First-principles data

tetragonal CsVS2 (cesium vanadium sulfide) (I-42d) by GGA-PBE -> density 3.39 g/cm³, energy above competing phases 132 meV/atom, cohesive energy 4.07 eV/atom, states at Fermi level 0.46 per eV per atom
monoclinic BaSrTh2O6 (barium strontium thorium oxide) (P21/m), compare: mixture by RPBE against the same mixture -> energy in RPBE above the mixture of its competing phases 14 meV per atom
rhombohedral RaPbCl6 (radium lead chloride) (R-3) by r2SCAN+rVV10 -> magnetic moment 0.00 μB/atom
hexagonal Hf3GeB5 (P-6m2) by GGA-PBE -> volume 11.5 Å³/atom